Calculated properties

At the harmonic transition-state theory on r²SCAN+rVV10//rev-vdW-DF2 level, SiCl2I2* → SiClI2* + Cl* on the Si-terminated Mo3Si(110) surface (remark: the same calculation in rev-vdW-DF2 missed its lab check on barriers; the barrier may be too low, as DFT didn't follow the whole path) shows a log10 of the forward rate constant in s⁻¹ (200 °C) of 7.4, a log10 of the forward rate constant in s⁻¹ (300 °C) of 8.3, a log10 of the forward rate constant in s⁻¹ (400 °C) of 8.9, a log10 of the backward rate constant in s⁻¹ (300 °C, per site at unit coverages) of 4.8 and a log10 of the reaction probability per collision from the gas (300 °C) of 0.0.
At the DFT-LDA level, wurtzite GaN alloyed with Sr and Ti at 12.5% and 12.5% of the cation sites, respectively (fully relaxed Ga36Sr6Ti6N48 supercell, one special quasi-random structure) (remark: not checked against measurements) shows an electromechanical coupling kt² of 2.5 %.
According to r2SCAN meta-GGA, Cl substituting for Al at the coincidence interface of Al-terminated θ-CuAl2(001) with TiN(001) (Al-site substitutional solute 1.4 Å off the interface plane, 1 solute per 0.72 nm², 1:4 surface-cell ratio, 0° in-plane rotation, TiN under 0.3% and 0.3% strain) (remark: not checked against measurements; an idealized interface, with no sites tried inside the TiN; the solute relaxes over 1 Å off that site) has a segregation energy from a substitutional site in bulk CuAl2 (negative if bound) of -0.73 eV.
According to rev-vdW-DF2, the reaction RhCl(CO)2(g) → Rh(s) + 1/2 Cl2(g) + 2 CO(g) (remark: this method missed its lab check, putting depositions too far uphill) has an electronic reaction energy of 1.33 eV, a reaction free energy with each gas at 1 bar (200 °C) of 0.39 eV, a reaction free energy with each gas at 1 bar (300 °C) of 0.22 eV and a reaction free energy with each gas at 1 bar (400 °C) of 0.04 eV.
According to detailed balance with unit sticking on optB88-vdW//rev-vdW-DF2, CH4 adsorbed on Al/Co-terminated CoAl(110) (remark: the same calculation in rev-vdW-DF2 missed its lab check on binding energies) has a log10 of the desorption rate constant in s⁻¹ (200 °C) of 11.2, a log10 of the desorption rate constant in s⁻¹ (300 °C) of 11.3 and a log10 of the desorption rate constant in s⁻¹ (400 °C) of 11.3.
At the r²SCAN with semicore states level, an O atom (bonded to 1 In and 3 Zn at 2.01 to 2.18 Å) in amorphous oxide of In and Zn in the atomic ratio 1:3 (quenched, defect-free, sample ID 4) (remark: such values missed their lab check; a learned potential made the glass) shows a quadrupole coupling C_Q of ¹⁷O of -1.73 MHz.
According to rev-vdW-DF2, the reaction ScBr* → Sc* + Br* on Al/Sc-terminated Al3Sc(111) precovered with 12.1 N per nm² (cell cross-section 1.16 nm^2) (remark: the layer has a lower arrangement that the search missed; the barrier may be too high, as the path starts above the reactants' lowest state; the saddle has no imaginary mode on a rigid slab; the surface itself rearranges; the layer rearranges into a higher form than its reference, and a lower one may exist; may include a further rebuilding of the surface) has a Sc-Br distance in the transition state (breaking bond) of 4.22 Å and a zero-point correction to the forward barrier of -0.01 eV.
According to PBE0-D3(BJ)//ωB97X-D3(BJ), the gas-phase dissociative electron attachment e⁻ + SnMe2F2 → SnMeF2⁻ + CH3 (remark: not checked against measurements) has a thermochemical threshold energy at 0 K of 0.10 eV.
According to r²SCAN+rVV10, (cyclopentadienyl)tris(dimethylamido)hafnium adsorbed on a full inhibitor layer of HCOOH (bound by HCOOH → CHO2* + ½ H2; 6.7 per nm²) on clean Cu(111) (simulation cell cross-section 1.48 nm²) (remark: not checked against measurements) has a molecular adsorption energy (negative if bound) of -0.95 eV.
According to r²SCAN-D4//ωB97X-D3(BJ), the gas-phase dissociative ionization e⁻ + Te(tBu)2 → Te(tBu)⁺ + tBu + 2 e⁻ (remark: not checked against measurements) has a thermochemical threshold energy at 0 K of 9.52 eV.
At the r²SCAN-D4//ωB97X-D3(BJ) level, the gas-phase ion-pair dissociation e⁻ + MnOCl2 → MnCl2⁺ + O⁻ + e⁻ (remark: not checked against measurements) shows a thermochemical threshold energy at 0 K of 12.04 eV.
At the harmonic transition-state theory on optB88-vdW//rev-vdW-DF2 level, the reaction CH3CH(CH3)CH(CH3)CH3* → CH3CH(CH3)C(CH3)CH3* + H* on Ru(10-15) (remark: the same calculation in rev-vdW-DF2 missed its lab check on barriers) shows a log10 of the forward rate constant in s⁻¹ (200 °C) of 7.7, a log10 of the forward rate constant in s⁻¹ (300 °C) of 8.5, a log10 of the forward rate constant in s⁻¹ (400 °C) of 9.0, a log10 of the backward rate constant in s⁻¹ (300 °C, per site at unit coverages) of 5.8 and a log10 of the reaction probability per collision from the gas (300 °C) of -0.2.
At the HSE06 hybrid DFT level, interstitial O in HfZrO4 (space group Pc) (polar orthorhombic phase, Hf and Zr in alternate (001) planes, charge +1, spin 1/2, about C1 symmetry, nucleus: O with 1 O at 1.31 Å, 2 Zr at 2.15 to 2.22 Å and 1 Hf at 2.86 Å, part of the defect, 1.31 Å from the atom with the most spin) (remark: this charge is never the stable one) shows a net p spin on the atom (in its PAW sphere) of 0.305 electrons.
At the r²SCAN+rVV10 level, H2S/Ge(100)-(2×1)-H (one H bonded to each dimer atom) (undissociated, 0.78 molecules/nm²) (remark: not checked against measurements) shows an adsorption energy (negative if bound) of -0.22 eV.
According to r²SCAN-D4//ωB97X-D3(BJ), the gas-phase dissociation Co(OMe) → Co + OCH3 (remark: not checked against measurements; a ground state's spin is unsure) has a bond dissociation energy at 0 K of 2.91 eV.
According to DFT-LDA, Y-Nb co-doped m-ZrO2 (P21/c), 3.12 cat% Y and 3.12 cat% Nb (fully relaxed Zr30YNbO64 supercell, one special quasi-random structure) (remark: not checked against measurements) has an energy relative to the polar Pca21 phase of -36.9 meV per formula unit.